## HfRuB (P-62m), on the lattice of HfFeB
PBE results
density of states within about 0.2 eV of the Fermi energy: 0.291 states/eV per atom

## L10 AgAu
vdW-DF-C09 results
remark: doubtful: the k-mesh, or the interpolation on it, may be too coarse
density of states within about 0.2 eV of the Fermi energy: 0.231 states/eV per atom

## GeSiTi₂V₂ (P4mm), in the Hf₂V₂GeSi lattice
PBE results
density of states within about 0.2 eV of the Fermi energy: 0.654 states/eV per atom

## Cs2KAgF6 (Fm-3m)
rSCAN results
density of states within about 0.2 eV of the Fermi energy: 1.046 states/eV per atom

## CsCl-type CuZr
PBE+rVV10L results
density of states within about 0.2 eV of the Fermi energy: 1.359 states/eV per atom
⟨vF⟩: 2.985 10⁵ m/s

## layered perovskite MoO₄Sr₂, at 6 gigapascals
LDA results
density of states within about 0.2 eV of the Fermi energy: 0.332 states/eV per atom

## Pb2Si (Imm2), -1.5% uniaxial strain along [100]
LDA results
density of states within about 0.2 eV of the Fermi energy: 0.202 states/eV per atom
E_strain: 0.860 meV per atom
applied uniaxial stress (σ > 0 for tension): -0.480 GPa

## IrPtO4 (P-3m1), +1.6% biaxial strain in the (0001) plane, other dimensions held
WC results
density of states within about 0.2 eV of the Fermi energy: 0.461 states/eV per atom

## ClCrP (P-6m2), at 4 gigapascals
rev-vdW-DF2 results
density of states within about 0.2 eV of the Fermi energy: 0.766 states/eV per atom
spin polarization around the Fermi energy: 73.16 %
maximum local spin moment: 3.643 μ_B

## CHfPbSn (Pmm2), in the PbVCSn lattice
r2SCAN+rVV10 results
density of states within about 0.2 eV of the Fermi energy: 0.465 states/eV per atom

## CdPbTe₂ (R-3m), -2.4% [0001] uniaxial strain
LDA results
density of states within about 0.2 eV of the Fermi energy: 0.149 states/eV per atom
E_strain: 2.239 meV per atom
applied uniaxial stress (σ > 0 for tension): -1.003 GPa

## NWZr (Cm), in the TiWN lattice
PBEsol results
density of states within about 0.2 eV of the Fermi energy: 0.300 states/eV per atom

## MnP-type PdSi (Pnma), (001) biaxial strain, ε∥ = +1.5%, ε⊥ = 0
rev-vdW-DF2 results
density of states within about 0.2 eV of the Fermi energy: 0.293 states/eV per atom

## CuTe (F-43m)
r2SCAN results
density of states within about 0.2 eV of the Fermi energy: 0.735 states/eV per atom
⟨vF⟩: 6.329 10⁵ m/s

## HfNb (P2₁/m), in the TaNb lattice
PBEsol results
density of states within about 0.2 eV of the Fermi energy: 1.298 states/eV per atom
⟨vF⟩: 3.449 10⁵ m/s

## Ag (Fm-3m)
r2SCAN results
density of states within about 0.2 eV of the Fermi energy: 0.258 states/eV per atom
⟨vF⟩: 14.68 10⁵ m/s
arithmetic mean of the Voigt and Reuss shear moduli: 29.83 GPa
VRH-averaged elastic modulus E: 81.72 GPa
C11: 125.7 GPa
C12: 94.10 GPa
experiment: shear modulus = 30 GPa (bulk), Young's modulus = 81 GPa (fcc, 293 K), C11 = 124 GPa (fcc, 298 K), C12 = 93.7 GPa (single crystal, 300 K, adiabatic)

## Co₂Rh₂Ru (I4/mmm)
PBEsol results
density of states within about 0.2 eV of the Fermi energy: 1.162 states/eV per atom
spin polarization around the Fermi energy: -18.30 %
maximum local spin moment: 1.641 μ_B

## SiZr (Pnma), in the TiSi lattice
r2SCAN results
density of states within about 0.2 eV of the Fermi energy: 0.199 states/eV per atom

## bcc Fe (Im-3m), (111) biaxial strain, ε = +3%
LDA results
density of states within about 0.2 eV of the Fermi energy: 0.881 states/eV per atom
⟨vF⟩: 4.136 10⁵ m/s
spin polarization around the Fermi energy: 35.08 %
maximum local spin moment: 2.275 μ_B
E_strain: 24.62 meV per atom
mean biaxial stress (tension positive): 12.28 GPa
experiment: unstrained Fe (Im-3m): ordered moment = 2.2 μB (for Fe, polarized neutron diffraction)

## Ti4NbN5 (C2/m)
PBE results
density of states within about 0.2 eV of the Fermi energy: 0.435 states/eV per atom

## CuI₂ (P4/mmm)
LDA results
remark: doubtful
density of states within about 0.2 eV of the Fermi energy: 0.600 states/eV per atom

## AlBa₂OsSe₆ (Fm-3m)
PBEsol results
density of states within about 0.2 eV of the Fermi energy: 1.001 states/eV per atom
arithmetic mean of the Voigt and Reuss shear moduli: 22.49 GPa
VRH-averaged elastic modulus E: 60.73 GPa
C11: 107.1 GPa
C12: 47.69 GPa
C44: 18.65 GPa

## FeI2, sheet, +1% biaxial strain in its plane
PBEsol results
remark: not the ground state
density of states within about 0.2 eV of the Fermi energy: 1.046 states/eV per atom
spin polarization around the Fermi energy: -99.18 %
maximum local spin moment: 3.283 μ_B
E_strain: 1.056 meV per atom
avg. in-plane σ2D (tension > 0): 0.455 N/m

## Sn5Si3 (P3m1), -1.5% biaxial strain in the (0001) plane
PBEsol results
density of states within about 0.2 eV of the Fermi energy: 0.177 states/eV per atom
E_strain: 4.217 meV per atom
mean biaxial stress (tension positive): -1.606 GPa